First-principles data

Task: estimate the r2SCAN result for PbSiTeO6 [P-6c2].
Answer: calculated electronic band gap 3.10 eV

Q: What does rVV10 give for triclinic C14H14Cl2N2OHg [P-1] (same cell size and shape as C14H14Cl2N2OZn)?
A: The calculated electronic band gap is 1.80 eV.

Task: estimate the rSCAN result for cubic Sr3GeO5 [P-43m].
Answer: calculated electronic band gap 2.83 eV

Q: What does HSE06 give for orthorhombic TaMoRh8 [Cmmm]?
A: The calculated electronic band gap is 0.00 eV.

Task: estimate the LDA result for tetragonal HfTaV2Ge2 [P4mm].
Answer: calculated electronic band gap 0.00 eV

Task: estimate the PBEsol+DMFT result for monoclinic La5Nb2O12 [C2/m] (+2.25% strain along the [100] axis, no transverse cell relaxation).
Answer: calculated electronic band gap 0.00 eV

Task: estimate the PBEsol result for tetragonal LaAu6Si2 [P4/mmm] (-0.8% biaxial strain parallel to (001)).
Answer: calculated electronic band gap 0.00 eV

Task: estimate the HSE06 result for ScAl3N4 [R3m].
Answer: calculated electronic band gap 4.20 eV